| Crystal | Symmetry | System | Theory | Spectrally averaged (400–700 nm) volume-normalised absorption of a small nanosphere in water [μm² per μm³] | Spectrally averaged (700–1350 nm) volume-normalised absorption of a small nanosphere in water [μm² per μm³] | Imaginary part of the interband dielectric function averaged over 800–2500 nm |
|---|---|---|---|---|---|---|
| orthorhombic ScBa₂As₂ | Ibam, No. 72 | wavelength: 633, thickness: 10 | PBEsol | 8.8 | 7.1 | 6.7 |